| Formula | System | Theory | Effective coordination number of Ba | Mean bond length of Ba [Å] | Effective coordination number of Hf | Mean bond length of Hf [Å] | Effective coordination number of O | Mean bond length of O [Å] |
|---|---|---|---|---|---|---|---|---|
| polar orthorhombic (Pca21) HfO2 with Ba on 3.12% of the cation sites and compensating vacancies on 1.56% of the O sites | clamped to the polar phase's (001) plane at +1% biaxial strain, in its own lowest orientation, one quasi-random Hf31BaO63 cell | r2SCAN+rVV10 | 6.9 | 2.595 | 6.6 | 2.131 | 3.3 | 2.131 |